Formula & Space group & Case & expt. & Functional & Ionization potential [eV] \\
\hline
SiO2 & Pna21 & (100) surface, 5.1 Å film & SiO2 (amorphous): ionisation energy 9.4 eV & DFT (PBEsol) & 8.4 \\
YInN2 & I41/amd & (001) surface, 11.6 Å film & - & DFT (PBEsol) & 3.8 \\
(010)-oriented In2Ga3P2As3 surface & Imm2 & film thickness 4.1 Å & - & DFT (PBEsol) & 5.0 \\
(110)-oriented ordered Ge0.5Si0.5O2 surface & I41md & film thickness 8.6 Å & - & DFT (PBEsol) & 8.5 \\